DFT results

ordered Ca2Mg0.5Zn0.5 (space group F-43m); r2SCAN; bulk modulus: 25 GPa
Al2MoRh3 (space group P4/mmm); r2SCAN; bulk modulus: 241 GPa
Hf8C2N3 (space group C2/m); r2SCAN; bulk modulus: 201 GPa
HoCr2Si2 (space group I4/mmm); r2SCAN; bulk modulus: 103 GPa
Na7Al2Sb5 (space group P21/m); r2SCAN+rVV10; bulk modulus: 30 GPa
NiPdSi2 (space group P21/m); r2SCAN; bulk modulus: 172 GPa
Sr2PdAu3 (space group Pmm2); r2SCAN; bulk modulus: 60 GPa
CeLi3Sb2 (space group P-3m1); r2SCAN; bulk modulus: 43 GPa
BiNiO6Sr2 (space group P21/c); r2SCAN+U; bulk modulus: 123 GPa
clinokurchatovite (B2CaMgO5); r2SCAN; bulk modulus: 111 GPa
Cu2O14Sr9Zn4 (space group C2/m); r2SCAN; bulk modulus: 93 GPa
GePd5Y (space group P4/mmm); r2SCAN; bulk modulus: 147 GPa